Within LDA, ordered Cs₀.₇₅Rb₁.₂₅Se (space group Pm) is found to have an electron effective mass of 0.26 m₀.